DFT results

We ran r2SCAN+D3(BJ) on F₂HP (P2₁2₁2₁, #19) (-0.75% isotropic strain within the (001) plane) and found that its computed band gap is 3.34 eV.
When CoS (P4/nmm, #129) is calculated with LDA, the density of states N(E) averaged over approximately EF ± 0.2 eV is 0.968 states/eV per atom, the mean carrier speed at the Fermi energy is 2.608 10⁵ m/s, the spin polarization near the Fermi level is 21.52 % and the maximum local spin moment is 0.212 μB.
We ran WC on MoPTi (Pmn2₁, #31) (+2.4% isotropic strain within the (001) plane) and found that its density of states N(E) averaged over approximately EF ± 0.4 eV is 0.597 states/eV per atom.
When B₃Ca₃LiMgN₆ (R3̄m, #166) (+1.2% isotropic strain within the (0001) plane) is calculated with HSE, the computed band gap is 3.16 eV.
We ran r²SCAN on C₂N₃Nb₃Zr₂ (Cm, #8) (under uniaxial strain of +4.5% in the [100] direction) (remark: doubtful: it includes the strain energy of another functional's geometry) and found that its strain energy is 18.58 meV atom⁻¹.
We ran GGA-PBEsol on HfNbO₈Zr₂ (P4̄m2, #115) ((110) in-plane biaxial strain of +3%, no out-of-plane cell relaxation) (remark: doubtful) and found that its density of states N(E) averaged over approximately EF ± 0.4 eV is 0.253 states/eV per atom.
When MgSnZn2O4 (Pm) is calculated with HSE06@PBE, the computed band gap is 1.91 eV.
When FeIr₂NbO₈ (Imm2, #44) is calculated with MACE-MPA-0 (machine-learned potential), the lowest optical phonon frequency at Γ (imaginary shown as negative) is 64.24 cm^-1.
We ran r2SCAN+rVV10 on O₆PbRu₂Sr (I4̄2m, #121) (+1% isotropic strain within the (110) plane) and found that its density of states N(E) averaged over approximately EF ± 0.2 eV is 0.298 states/eV per atom, its spin polarization near the Fermi level is -71.19 % and its maximum local spin moment is 1.417 μB.
When ClFGe (P4/nmm, #129) is calculated with HSE06@PBE, the computed smallest valence-to-conduction band gap at the same k-point is 4.005 eV.
When a 2D form of Ge₂SeTe (+6% in-plane biaxial strain) is calculated with HSE06@PBE, the ionization energy is 5.13 eV.
We ran GGA-PBE on Al₂GaN₆Sc₃ (C2/m, #12) (remark: doubtful: it includes the strain energy of another functional's geometry) and found that its ΔHf is -1.21 eV atom⁻¹.